ωB97M-V//ωB97X-D3(BJ) predicts that the gas-phase dissociation CH2FCHF2⁺ → CHF2⁺ + CH2F (parent molecule: 1,1,2-trifluoroethane) (remark: not checked against measurements) has a 0 K dissociation energy of 1.24 eV.